Calculations on an O atom (neighbours Ga at 1.90 Å (which has 3 O), Zn at 1.97 Å (4 O), In at 2.14 Å (5 O); 1.94 Å from the defect) at an O vacancy holding one H (charge -1; as H on metal; the missing O was bonded to 3 Ga; nearest metals Ga at 1.9 Å, Ga at 2.4 Å, Ga at 2.5 Å, Ga at 2.7 Å and Zn at 3.4 Å) in amorphous InGaZnO4 (cooled at 3 K/ps) with LAK on r²SCAN geometries (remark: such values missed their lab check; a learned potential made the glass; it may ionize in a larger cell; metals trap two of the electrons, and in HSE06 such forms are almost never as stable as charge +1; the sign means little, as η is near 1) yield a ¹⁷O quadrupole coupling C_Q (eQV_zz/h) of 4.09 MHz and a quadrupolar asymmetry of 1.